When In2GaP2As [Cm] is calculated with PET-OMAD-S+D3(BJ) (machine-learned potential) (remark: without LO-TO splitting), the maximum zone-center phonon frequency (no LO-TO splitting) is 360 cm^-1.
We ran SevenNet-l3i5 (machine-learned potential) on K3LaF6 [C2/m, #12] (remark: without LO-TO splitting) and found that its maximum zone-center phonon frequency (no LO-TO splitting) is 423 cm^-1.
When Hf4TiC5 [I4/m, #87] is calculated with PBEsol (remark: without LO-TO splitting), the maximum zone-center phonon frequency (no LO-TO splitting) is 660 cm^-1.
We ran MACE-MPA-0 (machine-learned potential) on LaZn5Ga2 [Immm, #71] (remark: without LO-TO splitting) and found that its maximum zone-center phonon frequency (no LO-TO splitting) is 217 cm^-1.